Simulation summary

DD-RSH-CAM predicts that interstitial Cr in MgO (Fm-3m) (remark: the guest may have taken a host atom's site) has a distance from the Cr atom to its nearest neighbour, O (charge +3) of 1.91 Å.
HSE gives Cr on Zr's site in monoclinic ZrO2 (P21/c) a distance from the Cr atom to its nearest neighbour, O (charge -1) of 1.92 Å, a displacement of the Cr atom from the lattice site (charge -1) of 0.27 Å, a distance from the Cr atom to its nearest neighbour, O (charge -2) of 1.98 Å and a displacement of the Cr atom from the lattice site (charge -2) of 0.50 Å.
DD-RSH-CAM predicts that chromium replacing gallium in ZnInGaO4 (#160) has a distance from the Cr atom to its nearest neighbour, O (charge -1) of 2.02 Å and a displacement of the Cr atom from the lattice site (charge -1) of 0.01 Å.
DD-RSH-CAM gives chromium replacing niobium in ferroelectric LiNbO3 (#161) a distance from the Cr atom to its nearest neighbour, O (charge -2) of 1.96 Å, a displacement of the Cr atom from the lattice site (charge -2) of 0.13 Å, a distance from the Cr atom to its nearest neighbour, O (charge -3) of 1.96 Å and a displacement of the Cr atom from the lattice site (charge -3) of 0.14 Å.
r²SCAN predicts that chromium replacing titanium in anatase TiO2 (remark: this charge state isn't settled) has a distance from the Cr atom to its nearest neighbour, O (charge +3) of 1.64 Å and a displacement of the Cr atom from the lattice site (charge +3) of 0.22 Å.
r²SCAN predicts that chromium at an interstitial site in polar orthorhombic HfO2 (#29) has a distance from the Cr atom to its nearest neighbour, O (charge +5) of 1.76 Å, a distance from the Cr atom to its nearest neighbour, O (charge +4) of 1.86 Å, a distance from the Cr atom to its nearest neighbour, O (charge +3) of 1.90 Å, a distance from the Cr atom to its nearest neighbour, O (charge +2) of 1.92 Å, a distance from the Cr atom to its nearest neighbour, O (charge +1) of 1.95 Å and a distance from the Cr atom to its nearest neighbour, O (charge 0) of 2.00 Å.
DD-RSH-CAM gives interstitial Cr in HfZrO4 (Cmmm) a distance from the Cr atom to its nearest neighbour, O (charge +4) of 1.80 Å, a distance from the Cr atom to its nearest neighbour, O (charge +3) of 1.89 Å, a distance from the Cr atom to its nearest neighbour, O (charge +2) of 1.92 Å, a distance from the Cr atom to its nearest neighbour, O (charge +1) of 1.95 Å and a distance from the Cr atom to its nearest neighbour, O (charge 0) of 1.97 Å.
r²SCAN predicts that Cr on Si's site in Si2ON2 (Cmc21) has a distance from the Cr atom to its nearest neighbour, O (charge -2) of 1.91 Å, a displacement of the Cr atom from the lattice site (charge -2) of 0.33 Å, a distance from the Cr atom to its nearest neighbour, N (charge -3) of 1.98 Å, a displacement of the Cr atom from the lattice site (charge -3) of 0.50 Å, a distance from the Cr atom to its nearest neighbour, O (charge -4) of 2.02 Å and a displacement of the Cr atom from the lattice site (charge -4) of 0.61 Å.
HSE gives chromium at an interstitial site in ceria (CeO2) (remark: this charge state isn't settled) a distance from the Cr atom to its nearest neighbour, O (charge +5) of 1.70 Å, a distance from the Cr atom to its nearest neighbour, O (charge +4) of 1.81 Å, a distance from the Cr atom to its nearest neighbour, O (charge +3) of 1.98 Å and a distance from the Cr atom to its nearest neighbour, O (charge +2) of 2.19 Å.